| crystal | case | theory | remark | thermodynamic transition level (+2/0) with respect to the valence band maximum of orthorhombic HfO2 [eV] |
|---|---|---|---|---|
| O vacancy near the interface of orthorhombic HfO2(100) on amorphous SiO2 | 3.3 Å into the amorphous SiO2 from interface 2, at a site bonded to 2 Si | r²SCAN | one site in one model; the same calculation in HSE06 missed its lab check | 0.69 |